DFT results

Task: estimate the HSE06 result for a near-interface V_O at the 4H-SiC(11-20)/SiO2 interface (1.7 Å into the amorphous SiO2 from interface 2, at a site bonded to 2 Si) (remark: one site in one model; a metastable level; the defect moves or rebonds away from this site; this method missed its lab check).
Answer: vertical (+2 → +1) level relative to the valence band maximum of 4H-SiC 1.90 eV, Franck-Condon shift in the final state of the +2 → +1 charge transition 0.76 eV, vertical (+1 → +2) level relative to the valence band maximum of 4H-SiC 0.31 eV, Franck-Condon shift in the final state of the +1 → +2 charge transition 0.83 eV and mass-weighted distortion ΔQ (+2/+1) 2.0 amu^½ Å

Task: estimate the HSE06 result for a near-interface V_O at the 4H-SiC(0001)/Al2O3 interface (0.5 Å into the amorphous Al2O3 from interface 2, the C face, (000-1), of 4H-SiC against Al2O3, at a site bonded to 1 Al + 1 C) (remark: one site in one model; this method missed its lab check; includes rebonding).
Answer: vertical (+1 → 0) level relative to the valence band maximum of 4H-SiC 1.89 eV, Franck-Condon shift in the final state of the +1 → 0 charge transition 1.86 eV and mass-weighted distortion ΔQ (+1/0) 13.5 amu^½ Å